First-principles data

Task: estimate the rVV10 result for VN2S6 (R3) (+2.25% equibiaxial strain in (0001), other strain components zero) (remark: without LO-TO splitting).
Answer: top zone-centre optical mode 675 cm-1

Task: estimate the WC result for V4C3 (R-3m) (remark: doubtful: it includes the strain energy of another functional's geometry).
Answer: total energy with respect to the Cmmm structure 8.28 meV per atom

Task: estimate the GGA-PBEsol result for CoMnO3 (R3) (using the CoNbO3 cell parameters).
Answer: largest local magnetic moment (spin contribution) 2.766 μB

Task: estimate the rVV10 result for V2SnWS8 (Pmm2) (remark: without LO-TO splitting).
Answer: top zone-centre optical mode 379 cm-1

Task: estimate the rSCAN result for CaTiIr (P4/nmm).
Answer: DOS within ~0.2 eV of E_F 1.171 states/eV per atom

Task: estimate the GGA-PBEsol result for BaTa2O6 (P-31m) (remark: without LO-TO splitting).
Answer: top zone-centre optical mode 759 cm-1

Q: What does LAK give for Sr2YFeO6 (Fm-3m) (remark: not the ground state)?
A: The net magnetic moment μ is 0.30 μB/atom.

Task: estimate the vdW-DF2 result for AcSBr (P4/nmm).
Answer: lowest q = 0 optical phonon frequency ν_opt (minus sign if imaginary) 54.86 cm-1

Task: estimate the TPSS result for ZrAl2Si (I-4m2).
Answer: atomic volume 16.4 Å³/atom

Task: estimate the GGA-PBEsol result for AgInCl4 (I-4) (under an applied pressure of 1.5 GPa).
Answer: ε(0) 6.3

Q: What does HSE give for CuAg2Al (I4/mmm) (remark: doubtful: it relaxed to a cell whose proportions differ from the given one's by over 8%)?
A: The elastic constant C13 is 103.5 GPa, the elastic constant C33 is 106.1 GPa, the elastic constant C44 is 68.14 GPa, the Poisson's ratio (Voigt–Reuss–Hill average) is 0.384, the isotropic aggregate V_P is 4.145 km/s and the transverse sound velocity v_t of the polycrystalline aggregate is 1.802 km/s.

Q: What does r2SCAN+rVV10 give for Ag2CdPbSe2Te2 (Fmm2)?
A: The formation energy from the elements is -0.22 eV/atom.

Q: What does HSE give for MgHgSi2As4 (I-4)?
A: The calculated VBM–CBM gap is 1.50 eV.

Task: estimate the GGA-PBEsol result for SnCdZnO3 (P-3m1).
Answer: atomic volume 12.7 Å³/atom

Task: estimate the HSE result for Al6As5Sb (P3m1) (-3% biaxial strain in the (0001) plane).
Answer: calculated VBM–CBM gap 0.63 eV

Task: estimate the r2SCAN+D3(BJ) result for Bi3ScS3Te3 (Pm).
Answer: D_calc 6.514 g/cm³, mean distance to the closest neighbouring atom 2.785 Å, cell length a 7.226 Å, lattice parameter b 4.089 Å, c lattice constant 10.23 Å and conventional-cell β 104.0 deg